Computed values

Within HSE06 hybrid DFT, Bi1 Mn2 O6 Y1 in #146 is found to have a maximum local spin moment of 4.219 Bohr magnetons.